DFT results

formula, system, functional, remark, lowest-formation-energy charge state with the Fermi level at the valence band edge of amorphous HfO2 [e], defect charge state with the Fermi level at the conduction band edge of amorphous HfO2 [e]
a-HfO2/a-Al2O3 interface with a nearby oxygen vacancy, 1.9 Å into the amorphous HfO2 from interface 1, r2SCAN, one site in one model; shallow levels aren't counted; the defect moves or rebonds away from this site; a lower structure may be missing, 2, -2